DFT results

With DFT-r2SCAN, we obtain for CaO2 [I4/mmm] a density of 3.33 g/cm³, a decomposition energy (negative if stable) of 80 meV atom⁻¹ and a crystal binding energy relative to isolated atoms of 4.67 eV/atom. Experiment gives it a density of 3.23 g/cm³.
With DFT-r2SCAN, we obtain for CrTa2O6 [P42/mnm] a density of 8.44 g/cm³, a decomposition energy (negative if stable) of 16 meV atom⁻¹ and a crystal binding energy relative to isolated atoms of 6.90 eV/atom.
With DFT-r2SCAN, we obtain for K₂PbO₃ [Cmc2₁] a density of 4.98 g/cm³, a decomposition energy (negative if stable) of 29 meV atom⁻¹ and a crystal binding energy relative to isolated atoms of 3.55 eV/atom.
With r²SCAN+U, we obtain for LuWO₄ [P-1] a density of 9.46 g/cm³ and a decomposition energy (negative if stable) of 103 meV atom⁻¹.
Calculations on full-Heusler ScAu₂Al with DFT-PBEsol yield a density of 11.22 g/cm³, a decomposition energy (negative if stable) of 1 meV atom⁻¹ and a density of states at the Fermi level of 0.46 per eV per atom.
Calculations on antiperovskite Nd₃InC with DFT-r2SCAN yield a density of 6.87 g/cm³, a decomposition energy (negative if stable) of -39 meV atom⁻¹ and a density of states at the Fermi level of 0.30 per eV per atom.
Calculations on ScCrTeO6 [P321] with DFT-r2SCAN yield a density of 5.31 g/cm³, a decomposition energy (negative if stable) of 9 meV atom⁻¹ and a crystal binding energy relative to isolated atoms of 5.26 eV/atom.
Calculations on Ca₅Au₂ [C2/c] with r²SCAN+rVV10 yield a density of 4.52 g/cm³, a decomposition energy (negative if stable) of -6 meV atom⁻¹, a crystal binding energy relative to isolated atoms of 3.21 eV/atom and a density of states at the Fermi level of 0.76 per eV per atom.
Calculations on Co₄ZnGa₁₁ [P2/m] with DFT-r2SCAN yield a density of 7.28 g/cm³, a decomposition energy (negative if stable) of 0 meV atom⁻¹, a crystal binding energy relative to isolated atoms of 3.42 eV/atom and a density of states at the Fermi level of 0.35 per eV per atom.
With DFT-r2SCAN, we obtain for ordered Mg₀.₇₅Zn₀.₂₅Te [I-42m] a density of 4.15 g/cm³, a decomposition energy (negative if stable) of 12 meV atom⁻¹ and a crystal binding energy relative to isolated atoms of 2.89 eV/atom.
Calculations on Ba₂TeI₂ [P-3m1] with r²SCAN+rVV10 yield a density of 4.61 g/cm³, a decomposition energy (negative if stable) of 61 meV atom⁻¹ and a crystal binding energy relative to isolated atoms of 4.01 eV/atom.
Calculations on NaBi3O4Cl2 [Amm2] with rev-vdW-DF2 yield a density of 7.01 g/cm³ and a decomposition energy (negative if stable) of -5 meV atom⁻¹.
With DFT-r2SCAN, we obtain for MnP-type PdGe [Pnma] a density of 9.21 g/cm³, a decomposition energy (negative if stable) of -27 meV atom⁻¹, a crystal binding energy relative to isolated atoms of 4.41 eV/atom and a density of states at the Fermi level of 0.25 per eV per atom.
With DFT-r2SCAN, we obtain for stannite Cu2HgSnSe4 [I-42m] a density of 6.41 g/cm³, a decomposition energy (negative if stable) of -1 meV atom⁻¹, a crystal binding energy relative to isolated atoms of 3.04 eV/atom and a density of states at the Fermi level of 0.01 per eV per atom. In experiments on it, the density is 6.45 g/cm³ (tetragonal).
Calculations on Be2Sn2AsP3 [C2] with r²SCAN+rVV10 yield a density of 4.34 g/cm³, a decomposition energy (negative if stable) of 2 meV atom⁻¹ and a crystal binding energy relative to isolated atoms of 3.84 eV/atom.
Calculations on monoclinic GeP [C2/m] with r²SCAN+D4 yield a density of 3.99 g/cm³. In the lab, GeP (tetragonal high-pressure phase (distorted NaCl), quenched, I4mm) shows a density of 4.9 g/cm³ (X-ray density).
With r²SCAN+rVV10, we obtain for Er₅CuS₄ [I4/m] a density of 8.39 g/cm³, a decomposition energy (negative if stable) of 8 meV atom⁻¹ and a density of states at the Fermi level of 0.25 per eV per atom.
With DFT-r2SCAN, we obtain for RbInTe₂ [I4/mcm] a density of 5.06 g/cm³, a decomposition energy (negative if stable) of -65 meV atom⁻¹ and a crystal binding energy relative to isolated atoms of 2.83 eV/atom.
Calculations on Sc₃Ni₂In₃ [P-62m] with DFT-r2SCAN yield a density of 6.54 g/cm³, a decomposition energy (negative if stable) of 20 meV atom⁻¹, a crystal binding energy relative to isolated atoms of 4.11 eV/atom and a density of states at the Fermi level of 0.55 per eV per atom.
Calculations on Sr₄Bi₂O [I4mm] with DFT-r2SCAN yield a density of 5.85 g/cm³, a decomposition energy (negative if stable) of -66 meV atom⁻¹ and a crystal binding energy relative to isolated atoms of 3.80 eV/atom.
Calculations on calcite-type InBO₃ [R-3c] with DFT-r2SCAN yield a density of 5.50 g/cm³, a decomposition energy (negative if stable) of -90 meV atom⁻¹ and a crystal binding energy relative to isolated atoms of 5.71 eV/atom.
Calculations on Cs₂SnTe₄ [Pnma] with r²SCAN+rVV10 yield a density of 5.11 g/cm³, a decomposition energy (negative if stable) of -9 meV atom⁻¹ and a crystal binding energy relative to isolated atoms of 2.93 eV/atom. Experiment gives Cs2SnTe4 (orthorhombic) a density of 5.04 g/cm³ (single crystal, calculated from lattice parameters, X-ray).
With DFT-r2SCAN, we obtain for NbO(AsO₄) [Pnma] a density of 3.72 g/cm³, a decomposition energy (negative if stable) of 10 meV atom⁻¹ and a crystal binding energy relative to isolated atoms of 5.46 eV/atom.
With DFT-r2SCAN, we obtain for SrLaMgTaO₆ [P2₁] a density of 6.90 g/cm³, a decomposition energy (negative if stable) of -16 meV atom⁻¹ and a crystal binding energy relative to isolated atoms of 6.65 eV/atom.